Simulation summary

rev-vdW-DF2 predicts that the CCHCHC/Ru(10-15) adsorption system has a total net Bader charge summed over the adsorbate atoms of -1.11 e, a Δφ on adsorption at 1.35 nm² per adsorbate of -0.23 eV and a largest harmonic frequency of the adsorbed species of 3040 1/cm.
r2SCAN+rVV10 predicts that SiH2Br2 on α-cristobalite SiO2(101) with 4.9 single silanols per nm² (adsorbed without dissociation, 0.61/nm²) has a q_ads (Bader, net) of 0.04 e and a vacuum level shift ΔE_vac due to adsorption of -0.21 eV.
rev-vdW-DF2 gives MoO2(acac)2 adsorbed on Mo(110) precovered with 11.4 Si per nm² (1.75 nm² cell, acac: acetylacetonate) a total net Bader charge summed over the adsorbate atoms of -1.58 e, an adsorption-induced work function shift Δφ of -1.36 eV and a largest harmonic frequency of the adsorbed species of 3114 1/cm.
rev-vdW-DF2 predicts that CH3NC(CH3)O adsorbed on Ir(111) has a total net Bader charge summed over the adsorbate atoms of -0.33 e, a Δφ on adsorption at 1.03 nm² per adsorbate of -1.19 eV and a largest harmonic frequency of the adsorbed species of 3066 1/cm.
r2SCAN+rVV10 predicts that adsorbed H2S on a bare α-Al2O3 (0001) surface (adsorbed without dissociation, 0.73/nm²) (remark: at best metastable, as a reacted form is lower in r2SCAN+rVV10) has a q_ads (Bader, net) of 0.01 e and a vacuum level shift ΔE_vac due to adsorption of -0.28 eV.
r2SCAN+rVV10 predicts that MeOH adsorbed on Si(100)-(2×1), with one H on each dimer atom (adsorbed without dissociation, 0.85/nm²) has a q_ads (Bader, net) of -0.02 e and a vacuum level shift ΔE_vac due to adsorption of -0.33 eV.
r2SCAN+rVV10 predicts that trisilylamine adsorbed on amorphous HfO2 with 6.7 OH per nm² (coverage 0.84 per nm², intact) (remark: one small patch, and a learned potential made the glass) has a q_ads (Bader, net) of 0.01 e and a vacuum level shift ΔE_vac due to adsorption of 0.02 eV.
r2SCAN+rVV10 gives IF5 adsorbed on bare Cu(111) (coverage 1.14 per nm², intact) (remark: partly dissociated, with a bond stretched by over 18%) a q_ads (Bader, net) of -1.51 e and a ΔWF on adsorption of 0.30 eV.
rev-vdW-DF2 predicts that the SiCl3/Rh(111) adsorption system has a total net Bader charge summed over the adsorbate atoms of 0.14 e, a Δφ on adsorption at 1.01 nm² per adsorbate of -0.05 eV and a largest harmonic frequency of the adsorbed species of 526 1/cm.